DFT results

r2SCAN+rVV10 predicts that the band of the symmetric C-H stretch of CH3 bonded to Si (3 modes per cell) at the reacting site before the step O-SiMe3* + BCl3 → O-BCl2* + SiMe3Cl (earlier: SiMe3(NMe2) binds at O-H and loses NMe2 as HNMe2) on α-cristobalite SiO2(101) with a single-silanol density of 4.9 nm⁻² (1.6 nm² surface cell) (remark: not checked against measurements) has a per-cell infrared absorption intensity for light polarized normal to the surface of 2.1 km/mol.